With r2SCAN+rVV10, we obtain for PdSe2 (space group C2/c) an energy of formation of -0.3 eV/atom.